With rigid-ion Morse (force field), we obtain for SrZnO2 in Cmcm (remark: doubtful: the cell is unstable against strain in DFT) a bulk elastic modulus of 97 GPa.
Calculations on Ba$_2$PtSe in P4/mmm, #123 with r²SCAN yield a lattice parameter a of 4.617 Å, a c-axis length of 6.521 Å, a mass density of 6.556 g/cm³ and a mean NN distance of 3.260 Å.